DFT results

Task: estimate the r2SCAN+D3(BJ)-ATM result for a chlorine-on-fluorine substitution (next to 4 Rb) in Rb3PdF5 (space group P4/mbm) (1 in 20).
Answer: substitutional energy 1.60 eV

Task: estimate the MS1 result for the (110) surface of MgHfIr2 (space group Fm-3m) (11.2 Å film).
Answer: workfunction 4.46 eV

Q: What does r2SCAN+D3(BJ) give for a neutral calcium monovacancy in Ca2Al2Se5 (space group P-3m1) (36-atom cell, from the pure elements)?
A: The formation enthalpy is 6.69 eV.

Q: What does rVV10 give for neutral antisite gallium on the aluminum sublattice in Ga3AlSe2S2 (space group P3m1) (32-atom cell, from the pure elements)?
A: The formation enthalpy is 0.52 eV.

Task: estimate the N12 result for NiIn6Bi2 (space group P-62m).
Answer: theoretical band gap Eg 0.00 eV

Q: What does PBEsol+DMFT give for WMo2VTe8 (space group P3m1)?
A: The largest long-lived d-shell local moment in the paramagnetic state is 0.776 μ_B and the largest instantaneous d-shell magnetic moment is 2.009 μ_B.

Q: What does HSE06 give for AuCu2In4 (space group C2/m)?
A: The density of electronic states g(E) within roughly 0.2 eV on either side of the Fermi level is 0.322 states/eV per atom.

Q: What does PET-MAD-S 1.6 (machine-learned potential) give for AgCuHgSiS4 (space group I-4) (remark: without LO-TO splitting)?
A: The top zone-centre optical mode is 481 1/cm.

Task: estimate the HSE06+D3 result for an isolated sheet of ScSbSeTe2 (space group C2/m) (2 layers).
Answer: valence band maximum below the vacuum level 5.52 eV

Q: What does PET-MAD-S 1.6 (machine-learned potential) give for the Y2PtTe (11-20) surface (space group R-3m) (4.1 Å film)?
A: The surface energy σ is 0.92 J m-2.

Task: estimate the r2SCAN result for Nb3MoCoNiCu2 (space group Pmm2).
Answer: density of electronic states g(E) within roughly 0.4 eV on either side of the Fermi level 0.805 states/eV per atom, spin polarization around the Fermi energy 2.82 %, largest on-site spin moment 1.448 μ_B and alloy formation enthalpy from the P4mm parent compounds Nb3MoCo2Cu2 and Nb3MoNi2Cu2 -23.04 meV/atom

Task: estimate the optPBE-vdW result for the IrPt (001) surface (space group I41/amd) (7.8 Å film).
Answer: workfunction 5.81 eV

Q: What does r2SCAN give for IrRh2Co3Ni2 (space group C2/m)?
A: The ΔHf is 0.02 eV atom⁻¹.

Task: estimate the PBEsol result for a neutral iridium monovacancy in Ir2HgO6 (space group P-31m) (27-atom cell, from the pure elements) (remark: doubtful).
Answer: formation enthalpy 3.80 eV

Q: What does evGW0@r2SCAN give for a neutral oxygen monovacancy (site 4 of 4) in monazite-type LaAsO4 (24-atom cell) (remark: doubtful: a single step from semilocal orbitals may not be sound here)?
A: The theoretical largest eigenvalue gap in the neighborhood of the Fermi level is 7.542 eV and the theoretical energy gap between occupied and unoccupied states is 7.542 eV.

Task: estimate the r2SCAN result for a neutral Rh-on-Se antisite in NaRhSe2 (space group R-3m) (28-atom cell).
Answer: mean radial displacement of the defect's first coordination shell (positive outward) 0.008 Å and largest displacement of a host atom 0.066 Å